Computed values

With PET-OMAD-S (machine-learned potential), we obtain for the (001) face of NbGe (space group P2₁3) (thickness t = 10.2 Å) a surface energy of 1.92 J/m2.